DFT results

Sn substituting for Si at the (0001) stacking fault in TaSi₂ [#180] (rigid-body shift (1/6)[21̄1̄0]) was studied in PBEsol on r2SCAN geometries (remark: not checked against measurements), where its E_seg at the site nearest the fault plane, negative for binding equals -0.134 eV and its ΔE_seg (most favorable site near the fault, negative = segregation favored) equals -0.295 eV.
Within HSE06 on r2SCAN geometries, Ga_Zn at the (101̄0) IDB* inversion domain boundary in ZnO [#186] (q = +1) (remark: not checked against measurements) is found to have an E_seg at the site nearest the fault plane, negative for binding of 0.050 eV and a ΔE_seg (most favorable site near the fault, negative = segregation favored) of -0.087 eV.
Substitutional Ge on the Si site at the (3,1) single Shockley stacking fault on the (0001) plane in SiC [#186] (polytype 4H, Zhdanov numbers along the outward normal of the Si face, net charge 0) was studied in HSE06 on r2SCAN geometries (VASP) (remark: not checked against measurements), where its segregation energy at the site closest to the fault plane (relative to the bulk hexagonal site, negative if bound) equals 0.019 eV and its segregation energy at the most stable site near the fault (relative to the bulk hexagonal site, negative if bound) equals 0.001 eV.
Si-terminated IrSi(011) with one Ir atom 0.6 Å below the surface replaced by As (b < a < c setting, As relaxes off-site) was studied in BEEF-vdW on rescaled rev-vdW-DF2 geometries (remark: the same calculation in rev-vdW-DF2 missed its lab check on pure metals; reference state: a whole plane shifted sideways, so it may depend on the slab's size), where its energy change on moving the impurity to this site from an equivalent site 3.5 Å below the surface equals -1.56 eV.